| crystal | method | C–H distance in the transition state, breaking bond [Å] | forming H-O bond distance at the TS [Å] | rigid-slab imaginary frequency at the first-order saddle point, given as a positive number [cm^-1] | q$_{Bader}$(ads) at the TS [e] | ZPE(TS) − ZPE(reactant state) [eV] |
|---|---|---|---|---|---|---|
| the reaction Ru(C2H5)Cp(CO)2* + O* → Ru(C2H4)Cp(CO)2* + OH* on Ru(10-15) | rev-vdW-DF2 | 1.44 | 1.25 | 1581 | -1.69 | -0.09 |